DFT results

## orthorhombic PdNiGaAs(100) surface [Pmn21, #31], film 5.2 angstroms in thickness
r2SCAN results
work function: 4.59 eV

## rhombohedral MnNiTi2O6 [R3, #146]
r2SCAN+rVV10 results
largest spin moment on one atom: 3.955 μB

## tetragonal Ga2Te5 [I4/m, #87], Ga-site Ge, sublattice concentration 1/8
r2SCAN results
lattice constant a: 8.134 Å
lattice constant c: 6.941 Å
mean distance from the doped site to its 4 nearest neighbours: 2.748 Å
change in volume per atom: -0.105 %

## RbSn3, slab model of the (0001) surface, ca. 8 Å thick
PBEsol results
lattice constant a: 7.603 Å
mean distance to the nearest neighbour: 3.125 Å
height between the outermost atoms: 6.326 Å

## cubic NaLiSe(110) surface [F-43m, #216], film 13.8 angstroms in thickness
LDA results
remark: doubtful: the cells may differ in a second way, such as a distortion that only some of them made, so their differences needn't come from the stated change
ionization energy: 4.46 eV

## hexagonal Na3Bi(0001) surface [P63/mmc, #194], film 9.6 angstroms in thickness
WC results
ionization energy: 2.82 eV

## LiLaAg2 [P4/mmm]
PBEsol results
remark: doubtful: the cell and its end members may not have kept one structure
energy of mixing from LiAg and LaAg in the Pm-3m structure: 110.5 meV/atom

## W2MoSi6 [Fmmm], neutral Si vacancy (next to 1 Mo, 5 Si and 4 W), 27-atom cell
PBEsol results
mean outward shift of the defect site's first shell of neighbours: -0.012 Å
largest shift of a host atom: 0.126 Å